At the r2SCAN meta-GGA level, the neutral Sn_S defect (site 3 of 3) in Sn4S3Se4Te (Pm, monoclinic) (24-atom cell, from the pure elements) (remark: doubtful: it includes the strain energy of another functional's geometry) shows an E_f of 1.82 eV.
According to SevenNet-l3i5 (machine-learned potential), the neutral Va_O defect (4-fold site) in CaH2O2-II (40-atom cell, from the pure elements) has an E_f of 4.06 eV.
At the DFT-LDA level, the neutral Va_Se defect (next to 2 In and 1 Sn) in InSnSe3 (P-1, triclinic) (30-atom cell, from the pure elements) (remark: doubtful: it includes the strain energy of another functional's geometry) shows an E_f of 1.06 eV.
According to r2SCAN meta-GGA, the neutral Va_Ir defect in Y2IrGa (P4/mmm, tetragonal) (32-atom cell, from the pure elements) has an E_f of 1.27 eV.